Formula, Space group, System, Functional, Volume [Å³/atom]
SrSn₄Se₅, "Immm, No. 71", "ε_[010] = -3%, uniaxial", r2SCAN, 27